## (100)-(2×1) Si0.5Ge0.5 with a single Cl on each dimer atom, after trading 4.9 Cl per nm² for F, 1.23 nm² cell
r²SCAN+rVV10 results
remark: a rebuilt layer, which a real surface needn't reach; one random arrangement of the alloy; this method missed its lab check on level shifts
valence band maximum of the slab's upper half relative to vacuum: -6.04 eV
conduction band minimum of the slab's upper half relative to vacuum: -5.57 eV

## hydroxylated bixbyite In2O3(111), with 3.4 bridging OH per nm², after replacing 0.6 OH per nm² by Br, 1.78 nm² cell
r²SCAN+rVV10 results
valence band maximum of the slab's upper half relative to vacuum: -6.13 eV
conduction band minimum of the slab's upper half relative to vacuum: -4.34 eV

## AlN(10-10), with one NH2 on each top Al and one H on each top N, after replacing 2.2 NH2 per nm² by Cl, 0.93 nm² cell
HSE06//r²SCAN+rVV10 results
valence band maximum of the slab's upper half relative to vacuum: -6.60 eV
conduction band minimum of the slab's upper half relative to vacuum: -1.38 eV

## fluorinated monoclinic ZrO2(001) with 7.5 bridging F/nm², after adsorption of 5.6 HF/nm², 1.07 nm² cell
HSE06//r²SCAN+rVV10 results
remark: a rebuilt layer, which a real surface needn't reach
valence band maximum of the slab's upper half relative to vacuum: -9.02 eV
conduction band minimum of the slab's upper half relative to vacuum: -3.50 eV

## hydroxylated β-Ga2O3(010), with 5.8 terminal OH and 5.8 bridging OH per nm², after replacing 5.8 OH per nm² by F, 1.37 nm² cell
r²SCAN+rVV10 results
valence band maximum of the slab's upper half relative to vacuum: -8.35 eV
conduction band minimum of the slab's upper half relative to vacuum: -4.88 eV

## bare a-HfO2, 1.20 nm² cell
r²SCAN+rVV10 results
remark: one patch of a glass that a learned potential made
valence band maximum of the slab's upper half relative to vacuum: -7.07 eV
conduction band minimum of the slab's upper half relative to vacuum: -2.80 eV

## initially bare amorphous InGaZnO4, after adsorbing 1.7 HBr per nm², 1.16 nm² cell
HSE06//r²SCAN+rVV10 results
remark: a rebuilt layer, which a real surface needn't reach; one patch of a glass that a learned potential made
valence band maximum of the slab's upper half relative to vacuum: -7.99 eV
conduction band minimum of the slab's upper half relative to vacuum: -5.12 eV

## HBr-treated ZnO(10-10) (wurtzite, bare before treatment, 6.0 molecules adsorbed per nm²), 1.34 nm² cell
r²SCAN+rVV10 results
remark: a rebuilt layer, which a real surface needn't reach
valence band maximum of the slab's upper half relative to vacuum: -7.19 eV
conduction band minimum of the slab's upper half relative to vacuum: -6.06 eV

## Br/Ge(100), coverage 1.6 Br nm⁻², adsorbed on the clean p(2×2) buckled-dimer reconstruction, 1.28 nm² cell
HSE06//r²SCAN+rVV10 results
remark: r2SCAN+rVV10 missed its lab check on level shifts
valence band maximum of the slab's upper half relative to vacuum: -5.60 eV
conduction band minimum of the slab's upper half relative to vacuum: -4.75 eV

## hydroxylated bixbyite Y2O3(111) surface bearing 3.1 bridging OH/nm², after 1.0 OH/nm² were substituted by Cl, 1.94 nm² cell
HSE06//r²SCAN+rVV10 results
valence band maximum of the slab's upper half relative to vacuum: -6.48 eV
conduction band minimum of the slab's upper half relative to vacuum: -1.39 eV

## a rearranged form of bare β-Si3N4(0001), after replacing 2.0 N per nm² by 3 F each, 1.50 nm² cell
r²SCAN+rVV10 results
remark: a rebuilt layer, which a real surface needn't reach
valence band maximum of the slab's upper half relative to vacuum: -7.32 eV
conduction band minimum of the slab's upper half relative to vacuum: -2.31 eV

## clean (100) surface of MgO following HBr adsorption to a coverage of 8.5 molecules/nm², 1.41 nm² cell
HSE06//r²SCAN+rVV10 results
remark: a rebuilt layer, which a real surface needn't reach
valence band maximum of the slab's upper half relative to vacuum: -8.34 eV
conduction band minimum of the slab's upper half relative to vacuum: -2.59 eV

## hydroxylated α-Al2O3(0001), with 15.3 bridging OH per nm², after adsorbing 2.9 HF per nm², 1.37 nm² cell
HSE06//r²SCAN+rVV10 results
remark: a rebuilt layer, which a real surface needn't reach
valence band maximum of the slab's upper half relative to vacuum: -7.35 eV
conduction band minimum of the slab's upper half relative to vacuum: -0.88 eV

## HF-adsorbed hydroxylated hexagonal La2O3(0001) (3.3 HF nm⁻², rearranged OH termination), 1.20 nm² cell
r²SCAN+rVV10 results
remark: a rebuilt layer, which a real surface needn't reach
valence band maximum of the slab's upper half relative to vacuum: -5.13 eV
conduction band minimum of the slab's upper half relative to vacuum: -0.97 eV

## clean (10-10) surface of GaN following HCl adsorption to a coverage of 4.1 molecules/nm², 0.99 nm² cell
r²SCAN+rVV10 results
valence band maximum of the slab's upper half relative to vacuum: -7.29 eV
conduction band minimum of the slab's upper half relative to vacuum: -4.15 eV

## low (α) cristobalite SiO2(101) with 4.9 nm⁻² single silanols, after F substitution of 4.9 nm⁻² OH, 1.63 nm² cell
HSE06//r²SCAN+rVV10 results
valence band maximum of the slab's upper half relative to vacuum: -10.31 eV
conduction band minimum of the slab's upper half relative to vacuum: -2.06 eV

## NiO(100), bare before modification, with each of 5.8 O per nm² replaced by 2 Cl, 1.38 nm² cell
HSE06//r²SCAN+rVV10 results
remark: a rebuilt layer, which a real surface needn't reach
valence band maximum of the slab's upper half relative to vacuum: -6.86 eV
conduction band minimum of the slab's upper half relative to vacuum: -4.64 eV

## initially bare anatase TiO2(101), after adsorbing 5.2 HBr per nm², 1.16 nm² cell
r²SCAN+rVV10 results
valence band maximum of the slab's upper half relative to vacuum: -7.31 eV
conduction band minimum of the slab's upper half relative to vacuum: -5.77 eV

## initially clean α-MoO3(010) slab in which 1.5 oxygen atoms per nm² have each been exchanged for 2 F, 1.29 nm² cell
HSE06//r²SCAN+rVV10 results
remark: the slab may be too thin
valence band maximum of the slab's upper half relative to vacuum: -9.75 eV
conduction band minimum of the slab's upper half relative to vacuum: -6.80 eV

## 4H-SiC(0001), with one H on each top Si atom, after adsorbing 6.1 HCl per nm², 0.98 nm² cell
r²SCAN+rVV10 results
remark: a rebuilt layer, which a real surface needn't reach; on the hexagonally stacked one of this polytype's two terraces; this method missed its lab check on level shifts
valence band maximum of the slab's upper half relative to vacuum: -6.13 eV
conduction band minimum of the slab's upper half relative to vacuum: -3.48 eV